Calculated properties

compound & space group & case & theory & remark & result \\
\hline
PtAu4 & I4/m & (101) surface, 6.9 Å film & DFT-HSE06 & doubtful: it includes the strain energy of another functional's geometry & specific surface energy 1.19 J m⁻² \\
intermetallic CaCuIn$_{2}$ & Cmcm & Sr$_{\mathrm{Ca}}$ defect, 1 in 8 & vdW-DF2 & doubtful: it includes the strain energy of another functional's geometry & energy of substitution 0.01 eV \\
ZnTa2O6 & P42/mnm & Zr substituting for Ta, 1 in 8 & DFT-r2SCAN & - & length of lattice vector a 4.753 angstrom; c 9.248 angstrom; ⟨d⟩ from the doped site to its 6 NNs 2.084 angstrom; ΔV$_{atom}$/V$_{atom}$ 1.235 % \\
intermetallic BaPtGa$_{3}$ & I4mm & - & PET-MAD-S 1.6 (machine-learned potential) & - & ΔH$_{f}$ -0.73 eV atom⁻¹ \\